Simulation summary

A neutral Cd monovacancy (V_Cd) (site 2 of 3) in Cd3Be3S5Se (No. 156) (36-atom cell, from the pure elements) was studied in r²SCAN, where its defect formation energy equals 3.59 eV.

N substituting for O (3-fold site) in InCu7O4 (C2/m) (1 in 8) was studied in r²SCAN, where its substitution energy equals 2.79 eV.

Within PET-MAD-S 1.6 (machine-learned potential), Sn7Ge3Si2 (No. 156) is found to have a bulk modulus of 49 GPa.

A two-dimensional crystal of Bi5SbTe2Se7 was studied in HSE, where its electron affinity equals 4.88 eV.

A (100)-oriented surface of Pb4SnSe5 (No. 139) (8.6 Å film) was studied in HSE, where its electron affinity equals 3.50 eV.

Within MACE-MPA-0 (machine-learned potential), WMoN (No. 119) is found to have an energy of formation of -0.19 eV/atom.

Substitutional Ba (Ba_Sr) in Sr (No. 225) (1 in 27) was studied in DFT-LDA, where its theoretical gap between filled and empty levels equals 0.000 eV.

The (010) surface of AlNbO4 (Cmmm) (6.5 Å film) was studied in HSE06@PBE, where its theoretical smallest direct gap equals 4.930 eV.

A sheet of PbCdI4 (P2/m) (1 layer) was studied in MS2, where its ionization energy equals 6.28 eV.

A two-dimensional crystal of WMoS4 (No. 59) (2 layers) was studied in DFT-LDA, where its electron affinity equals 4.41 eV.

Within r²SCAN, Pb5SSe4 (No. 12) is found to have a lattice constant a of 7.518 Å, a lattice constant b of 4.339 Å and a lattice constant c of 17.89 Å.

Within r2SCAN+D3(BJ), In3GaSe3S (No. 6) is found to have a volume of 27.4 Å³/atom.

Within DFT-LDA, the (110) surface of Heusler MnRh2Sn (Fm-3m) (4.4 Å film) is found to have a theoretical band gap of 0.00 eV.

Within MACE-MPA-0 (machine-learned potential), MoWO5 (No. 6) is found to have a volume of 14.3 Å³/atom.

Te at the Br position (Te_Br) in demicheleite-(Br) (BiSBr) (25% Te) was studied in PBE+D3, where its theoretical widest gap near the Fermi level equals 0.822 eV and its theoretical gap between filled and empty levels equals 0.000 eV. Measurements on undoped BiSBr (Pnma) find an optical gap of 1.96 eV (optical absorption).

Within vdW-DF-C09, Hf4Zr2CN5 (Cm) (remark: doubtful: it includes the strain energy of another functional's geometry) is found to have an energy of formation of -2.06 eV/atom.